Computed values

r2SCAN predicts that Sc4Pt2Au intermetallic (R-3m, rhombohedral) has an atomic volume of 20.0 Å³ per atom.
r2SCAN predicts that CaNiRh2C (calcium nickel rhodium carbide) (P4/mmm, tetragonal) has an atomic volume of 13.4 Å³ per atom.
r2SCAN gives La2AuSn3 intermetallic (Fmmm, orthorhombic) an atomic volume of 28.4 Å³ per atom.
r2SCAN predicts that BaNiIrP2 (barium nickel iridium phosphide) (I-4m2, tetragonal) has an atomic volume of 19.3 Å³ per atom.